Simulation summary

crystal & symmetry & system & theory & remark & result & lab value \\
\hline
(010)-oriented Bi$_{2}$FeF$_{8}$ surface & #12 & 7.3 Å film & PBEsol & - & maximum spin magnetic moment on a single atom 3.420 μ_B & - \\
cubic caesium cadmium chloride & - & neutral cesium monovacancy, 40-atom cell & PBEsol & - & maximum spin magnetic moment on a single atom 0.032 μ_B & - \\
VHf$_{2}$S$_{4}$Te$_{2}$ & #12 & - & PBEsol+SOC & - & maximum spin magnetic moment on a single atom 1.459 μ_B; largest orbital moment magnitude on any atom 0.035 μ_B & - \\
CsTiTe2 & C2/c & - & BEEF-vdW & - & maximum spin magnetic moment on a single atom 0.891 μ_B & - \\
NiRb$_{2}$Br$_{5}$ & #107 & - & r2SCAN+rVV10 & - & maximum spin magnetic moment on a single atom 0.914 μ_B & - \\
YAcNa$_{2}$S$_{4}$ & #10 & phosphorus atom occupying a sulfur lattice site (next to 2 Ac, 3 Na and 1 Y), 1 in 16 & DD-r2SCANH & doubtful: differences from other cells or methods may come from unequal k-meshes, smearings or other settings & maximum spin magnetic moment on a single atom 0.338 μ_B & - \\
Pt$_{2}$MnTa & #123 & - & r2SCAN+rVV10 & - & maximum spin magnetic moment on a single atom 3.090 μ_B & - \\
edgarite (FeNb$_{3}$S$_{6}$) & #182 & - & HSE06 & doubtful: the cells may be in different spin or electronic states, so their differences needn't come from the stated change & maximum spin magnetic moment on a single atom 3.686 μ_B & ordered moment 3.8 μB (for Fe, 4.2 K) \\
Sc2FeS4 & I41/amd & - & HISS & - & maximum spin magnetic moment on a single atom 3.518 μ_B & - \\
nickel germanate (Ni$_{2}$GeO$_{4}$) & #141 & - & r2SCAN & - & maximum spin magnetic moment on a single atom 1.658 μ_B & Ni2GeO4 (cubic, Fd-3m): ordered moment 2.2 μB (for Ni, 4.2 K) \\
VNbO$_{5}$ & #62 & aluminum atom occupying a vanadium lattice site, 1 in 4 & r2SCAN & - & maximum spin magnetic moment on a single atom 0.311 μ_B & - \\
In5GaP6 & P3m1 & neutral In vacancy (site 3 of 5), 36-atom cell & r2SCAN & - & maximum spin magnetic moment on a single atom 0.362 μ_B & - \\
RbMnI3 & P-1 & - & MS-B86bl & - & maximum spin magnetic moment on a single atom 4.301 μ_B & - \\
RuNa$_{5}$O$_{4}$ & #12 & - & HSE06 & - & maximum spin magnetic moment on a single atom 2.331 μ_B & - \\
CeLi$_{3}$Sb$_{2}$ & #164 & - & HSE06 & - & maximum spin magnetic moment on a single atom 0.996 μ_B & - \\
Fe$_{4}$CaSr$_{3}$O$_{12}$ & #38 & neutral strontium monovacancy (site 1 of 3), 40-atom cell & HISS & - & maximum spin magnetic moment on a single atom 3.649 μ_B & - \\
iron (Fe) & #225 & (001) face, 6.8 Å film & r2SCAN & doubtful & maximum spin magnetic moment on a single atom 2.907 μ_B & - \\
VCaF$_{5}$ & #15 & - & SCAN & - & maximum spin magnetic moment on a single atom 1.825 μ_B & - \\
NiSr$_{2}$TeO$_{6}$ & #87 & - & r2SCAN & not the ground state & maximum spin magnetic moment on a single atom 1.696 μ_B & - \\
NiBa$_{4}$SbO$_{8}$ & #65 & - & PBEsol & doubtful: the moment doesn't fit the electron count, so bands are partly filled on this k-mesh & maximum spin magnetic moment on a single atom 0.720 μ_B & - \\
(001)-oriented FeYF$_{6}$ surface & #225 & 4.1 Å film & HISS & - & maximum spin magnetic moment on a single atom 4.201 μ_B & - \\
(100)-oriented zircon terbium vanadate surface & - & 10.7 Å film & PBEsol & - & maximum spin magnetic moment on a single atom 5.868 μ_B & - \\
Ba2YOsO6 & Fm-3m & Hf substituting for Y, 1 in 4 & PBEsol & not the ground state; doubtful: differences from other cells or methods may come from unequal k-meshes, smearings or other settings & maximum spin magnetic moment on a single atom 1.090 μ_B & - \\
vanadium(III) chloride (VCl$_{3}$) & #148 & two-dimensional crystal, 2 layers & r2SCAN & - & maximum spin magnetic moment on a single atom 1.863 μ_B & - \\
VInCsCl$_{6}$ & #149 & - & r2SCAN & not the ground state & maximum spin magnetic moment on a single atom 2.575 μ_B & - \\
V$_{5}$Cs$_{2}$O$_{13}$ & #107 & - & r2SCAN+rVV10 & - & maximum spin magnetic moment on a single atom 0.601 μ_B & - \\
CoAuNa$_{2}$O$_{4}$ & #38 & - & PBEsol+U & not the ground state & maximum spin magnetic moment on a single atom 2.952 μ_B & - \\
CrMn2Si & P4/mmm & (110) surface, 3.9 Å film & PBEsol+SOC & doubtful & maximum spin magnetic moment on a single atom 1.954 μ_B; largest orbital moment magnitude on any atom 0.019 μ_B & - \\
chromium(III) oxychloride (CrOCl) & #59 & two-dimensional crystal, 1 layer & rev-vdW-DF2 & - & maximum spin magnetic moment on a single atom 2.832 μ_B & - \\
copper niobate (CuNb$_{2}$O$_{6}$) & #2 & (100) face, 14.6 Å film & PBEsol+U & not the ground state & maximum spin magnetic moment on a single atom 0.693 μ_B & - \\
VTi$_{2}$O$_{6}$ & #136 & - & GAM & - & maximum spin magnetic moment on a single atom 0.968 μ_B & - \\
PdPt$_{2}$Fe$_{8}$Mn & #6 & neutral nitrogen at an interstitial site, 24-atom cell & HSE06 & not the ground state; doubtful: the result may have an error that comes from the set-up or the analysis & maximum spin magnetic moment on a single atom 3.377 μ_B & - \\